crystal; symmetry; case; observed; functional; remark; formation energy [eV per atom]
NiTiSb; F-43m; -; -; AM05; -; -0.53
SnGeGaSb3Se8; Pm; -; -; r2SCAN meta-GGA; doubtful: it includes the strain energy of another functional's geometry; -0.15
B4Ge; R-3m; -; -; DFT (PBEsol); -; 0.29
YbTlSSe; R3m; -; -; DFT (PBE); doubtful; -1.09
PtIr; P-3m1; -; -; SCAN; doubtful: it includes the strain energy of another functional's geometry; 0.13
NaI; P6_3/mmc; -; NaI (rock salt (B1), Fm-3m): formation enthalpy = -287.9 kJ/mol (298 K); PET-OMAD-S (machine-learned potential); doubtful: it includes the strain energy of another functional's geometry; -1.33
Sn2GeC; P3m1; -; -; WC; -; 0.63
CaLiNiP2; I-4m2; -; -; DFT (PBEsol); -; -0.89
ordered CdS0.375Se0.625; P2/m; -; -; DFT (PBE); doubtful: it includes the strain energy of another functional's geometry; -0.46
Cu4PdNiSn2; Pmm2; -; -; DFT-LDA; doubtful: it includes the strain energy of another functional's geometry; -0.14
AlBN2; P3m1; -; -; DFT (PBEsol); -; -1.06
In3Ga3Se5Te; Cm; -; -; PBEsol+D3(BJ); doubtful: it includes the strain energy of another functional's geometry; -0.45
Nd3Fe20Ge6; Fm-3m; -; -; DFT (PBE); -; 0.07
B2 LiAg; -; -; -; WC; doubtful: it includes the strain energy of another functional's geometry; -0.18
LiBiF6; R-3; -; -; WC; -; -2.17
Zr5Te2Se2; C2/m; -; -; MACE-MPA-0 (machine-learned potential); -; -1.03
YSbO4; I4_1/amd; -; -; r2SCAN meta-GGA; doubtful; -2.50
La3FeAl2O9; P-3m1; -; -; DFT (PBE); -; -2.91
SrReH9; P63/mmc; -; -; DFT-LDA; -; -0.53
Pb2FeTaO6; Pmm2; -; -; DFT (PBEsol); "not the ground state; doubtful: it includes the strain energy of another functional's geometry"; -1.78
Fe2Co6NiSi3; I4/mmm; -; -; DFT (PBEsol); -; -0.40
BaSnTi2O6; P4/mmm; -; -; r2SCAN meta-GGA; doubtful: it includes the strain energy of another functional's geometry; -2.89
CaS3; Pmm2; -; -; r2SCAN meta-GGA; doubtful: it includes the strain energy of another functional's geometry; -0.94
ZrWMo2N4; P-3m1; -; -; PET-OMat-S (machine-learned potential); -; -0.62
wurtzite InAs; -; -; InAs (F-43m): formation enthalpy = -57.74 kJ/mol (298 K); LAK; -; -0.45
ordered In0.5Al1.5O3; R32; ordering with R3 symmetry, 38% of pairs unlike; -; MACE-MPA-0 (machine-learned potential); -; -2.75
In2Ga3AlP6; Cm; -; -; DFT (PBEsol); -; -0.13
KNaTa2S6; P4/mmm; -; -; r2SCAN meta-GGA; -; -1.12
Nb2WRuO8; Cmm2; -; -; TPSS; doubtful: it includes the strain energy of another functional's geometry; -2.03
PtAu; Pm-3m; -; -; DFT-LDA; -; 0.12
Hf3NbO8; Cmmm; -; -; DFT (PBE); doubtful: it includes the strain energy of another functional's geometry; -3.20
Cd6SeS2Te3; P31m; -; -; SevenNet-0 (machine-learned potential); -; -0.53